| formula | space group | method | main EELS peak energy (TDDFT) [eV] |
|---|---|---|---|
| Re8RuAl2Si3 | P4/mmm | time-dependent r²SCAN | 26.0 |